At the HSE06 level, Mo substituting for Nb in NbV2 (Fd-3m) (1 in 8) (remark: doubtful: it includes the strain energy of another functional's geometry) shows a substitutional energy of -0.10 eV.
At the PBEsol level, the (100) surface of HfTi2N2 (Immm) (7.7 Å film) shows a WF of 3.33 eV.
According to r2SCAN+rVV10, Y3IrNi2Al3 (P-62m) has an electronic DOS in a window of about ±0.2 eV centered on the Fermi energy of 0.755 states/eV per atom.
According to r2SCAN, the (101) facet of Pd2Pt4Mg2B (I4/mmm) (9.3 Å thin film) has a mean nearest-neighbour distance of 2.237 Å, a geometric slab thickness excluding atomic radii of 7.181 Å and a min. internuclear distance of 2.048 Å.
At the HSE06 level, KAgCl3 (C2/c) shows a computed largest eigenvalue gap in the neighborhood of the Fermi level of 3.363 eV and a computed energy separation between the highest filled and lowest empty states of 0.000 eV.
At the HSE06 level, LiNaCs2Ge2F12 (C2) shows a computed VBM–CBM gap of 8.42 eV.
At the HSE06 level, the (100) facet of PbSr4S5 (I4/mmm) (4.2 Å thin film) shows a mean nearest-neighbour distance of 2.780 Å, a geometric slab thickness excluding atomic radii of 2.099 Å and a min. internuclear distance of 2.761 Å.
At the r2SCAN level, neutral V_W (next to 6 Ta and 2 W) in W5Ta3 (Im-3m) (32-atom host supercell) shows a mean radial shift ⟨Δr⟩ of the defect's first neighbours (negative if inward) of -0.061 Å and a maximum host-atom displacement Δr_max of 0.073 Å.